Compound & Symmetry & Functional & Shortest Mn–P distance [Å] & Shortest Zr–P distance [Å] \\
\hline
Mn2P2Zr & I4/mmm, #139 & DFT-r2SCAN & 2.27 & 2.88 \\